## Pd at the Σ5 (001) twist grain boundary in fcc Cu, one solute atom per 0.64 nm²
DFT-PBEsol results
remark: the same calculation in r2SCAN missed its lab check
segregation energy at the preferred site with respect to the substitutional position in bulk Cu (negative = exothermic): -0.30 eV